Computed values

Q: What does HSE06 hybrid DFT give for the (10-10) face of As2MnY6 [P-62m] (20.2 Å film) (remark: doubtful: it includes the strain energy of another functional's geometry)?
A: The surface energy is 0.84 J/m2.

Q: What does DFT (PBEsol) give for the (100) face of BiCa2Pd2 [P4/mbm] (11.6 Å film) (remark: doubtful)?
A: The density of states within about 0.2 eV of the Fermi level is 0.442 states/eV per atom.

Q: What does HSE06 hybrid DFT give for the (010) face of CuInSe3Sr [P2_1/m] (8.1 Å film)?
A: The electron affinity is 3.47 eV.

Task: estimate the DFT (PBEsol) result for the (11-20) face of GeIrLa [P6_3/mmc] (6.4 Å film).
Answer: work function 3.61 eV

Task: estimate the DFT-LDA result for InPtSr [P2_13].
Answer: density of states within about 0.4 eV of the Fermi level 0.494 states/eV per atom

Task: estimate the SevenNet-l3i5 (machine-learned potential) result for a neutral sulfur-site vacancy (site 3 of 6) in a sheet of ordered HfS1.5Se0.5 (36-atom cell, from the pure elements).
Answer: formation energy 2.51 eV

Q: What does PET-OMAD-S (machine-learned potential) give for bismuth incorporated on the antimony sublattice in Ca2Pd6Sb3 [P31m] (1 in 9)?
A: The substitution energy is 0.76 eV.

Task: estimate the r2SCAN meta-GGA result for Cd substituting for Hg in MgHgZnTe3 [Cm] (1 in 6).
Answer: lattice constant a 14.95 Å, lattice constant b 4.502 Å, lattice constant c 6.400 Å, mean distance from the doped site to its 4 nearest neighbours 2.832 Å and change in volume per atom -0.011 %

Q: What does r2SCAN meta-GGA give for Ge6MoNb2 [C222]?
A: The lattice constant a is 4.917 Å, the lattice constant b is 8.594 Å, the lattice constant c is 6.729 Å, the density is 8.380 g/cm³, the mean distance to the nearest neighbour is 2.646 Å and the shortest distance between two atoms is 2.638 Å.

Q: What does HSE06+BSE give for Cl4F2SnTl2 [C2/m]?
A: The binding energy of the lowest direct exciton is 1.028 eV, the energy of the lowest bright exciton is 3.733 eV and the refractive index at 589 nm with excitons is 2.068.

Q: What does MACE-MPA-0 (machine-learned potential) give for the (11-20) face of BaCoLa2 [P-3m1] (8.1 Å film)?
A: The surface energy is 0.57 J/m2.

Task: estimate the r2SCAN meta-GGA result for a (100) surface slab of CaCu4Mg2 (about 8 Å thick (on the ordered crystal's own axes)) (remark: doubtful).
Answer: density of states within about 0.2 eV of the Fermi level 0.339 states/eV per atom